DFT results

r²SCAN gives Mn₂MoN₄ (Fd3̄m) a computed bandgap of 0.0 eV.
the Bethe-Salpeter equation (on r2SCAN's bands) gives K₂LiScP₂ (Ibam) an Eb^BSE (lowest singlet exciton) of 0.448 eV and a singlet–triplet exchange splitting of the lowest exciton of 35.8 meV.
r²SCAN predicts that NaCaScO₃ (C2/m) has a shear modulus μ of 81.4 GPa and a Young's modulus of 199 GPa.
r2SCAN+U predicts that K₂CrO₃ (Cmcm) has a site magnetic moment (max.) of 1.41 μB, a saturation magnetization of 0.00 T and a ferromagnetic stabilization energy relative to the lowest competing magnetic order of -92 meV per magnetic atom.